4H-carborundum, Rh-on-Si substitution, 4H polytype, charge 0, spin 1/2, on the hexagonal site of Si, about Cs symmetry, nucleus: C with 4 Si at 1.88 to 1.89 Å, 4.77 Å from the atom with the most spin, mean of 2 alike
functional: DD-PBE0 on HSE06 geometries
isotropic ¹³C hyperfine coupling a: 11.5 MHz
axial ¹³C hyperfine coupling b (A∥ = a + 2b): 1.42 MHz
net spin on the atom (in its Voronoi cell): 0.014 electrons

C (Fd-3m), Mg on C's site next to N on C's site, charge +1, spin 1, about C3v symmetry, nucleus: C with 4 C at 1.53 to 1.54 Å, 3.7 Å from the atom with the most spin, mean of 6 alike
functional: DFT-HSE06
isotropic ¹³C hyperfine coupling a: 2.59 MHz
axial ¹³C hyperfine coupling b (A∥ = a + 2b): 0.80 MHz
net spin on the atom (in its Voronoi cell): 0.009 electrons
net s spin on the atom (in its PAW sphere): 0.001 electrons
net p spin on the atom (in its PAW sphere): 0.006 electrons